Computed values

compound	space group	system	theory	remark	result
clean Co(0001) surface	-	N atom (bonded to 2 C and Si, and to Co of the surface) of intact adsorbed SiMe3(NMe2), coverage 1.19 × 10¹⁴ cm⁻²	PBEsol ΔSCF on r2SCAN+rVV10 geometries	its lab check passed, but had no case like this	core-level N 1s binding energy (from the Fermi level, calibrated to one measured line) 399.23 eV
wz-Al₀.₆₇Sc₀.₃₃N:Ca,Ti with 2.08% Ca and 2.08% Ti as percentages of all cation sites	-	0 GPa, Al₃₀Sc₁₆TiCaN₄₈ quasirandom supercell, single configuration	r2SCAN+rVV10	this method missed its lab check	electromechanical coupling kt² 22.8 %
the gas-phase reaction Sb(NMe2)3 + NH3 → Sb(NH2)(NMe2)2 + HNMe2	-	-	r2SCAN-D4//PBE0-D3(BJ)	not checked against measurements; the barrier from the reactants' complex may be much higher	activation enthalpy at 298 K (one step, from separated reactants) 57.5 kJ/mol
C-type Y₂O₃	-	interstitial C, dopant-favourable growth limit, μ_C − μ_C(elemental) = 0 eV	r2SCAN with HSE06 band edges	a lower state may be missing; not checked against measurements	formation energy with Fermi level at valence band top (charge +2) -1.31 eV; formation energy with Fermi level at valence band top (charge +1) 1.69 eV; formation energy with Fermi level at valence band top (charge 0) 5.10 eV; formation energy with Fermi level at valence band top (charge -1) 8.70 eV; formation energy with Fermi level at valence band top (charge -2) 13.37 eV
ZrHfO₄	Pc	O-site N adjacent to a missing O atom, chemically ordered alloy, most stable configuration at every charge state	r2SCAN meta-GGA	the supercell may bias an open shell's anisotropy; not checked against measurements	slope of the formation energy with tensile biaxial strain in the (001) plane (charge 0) 38 meV/%; slope of the formation energy with tensile strain under uniaxial stress along [100] (charge 0) 18 meV/%
CoSi	P2₁3	freestanding 0.66 nm thick membrane with (100) surface orientation, made, thickness: 12 atomic layers, termination on both faces: Co/Si cut 1.32 Å above the next Co/Si layer, temperature: 300 K, current direction: more conductive in-plane <100>	RPBE on rescaled r2SCAN geometries	not checked against measurements; functionals differ widely on its moments	ballistic conductance per width (Fermi level shifted by -0.2 eV) 3.48 G₀/nm; ballistic conductance per width (Fermi level shifted by -0.1 eV) 4.77 G₀/nm; ballistic conductance per width (Fermi level shifted by +0.1 eV) 3.38 G₀/nm; ballistic conductance per width (Fermi level shifted by +0.2 eV) 3.54 G₀/nm
the reaction cyclo[CH2CH2CH2CH2CHCH]* → cyclo[CH2CH2CH2CHCHCH]* + H* on Si-terminated C54-TiSi2(111)	-	-	rev-vdW-DF2	not checked against measurements	reaction energy (each species adsorbed separately) 0.41 eV
an extra Li atom in amorphous InGaZnO4	-	Fermi level at mid-gap	DD-PBE0 on r2SCAN geometries	not checked against measurements; a learned potential made the glass	most stable charge state 1 e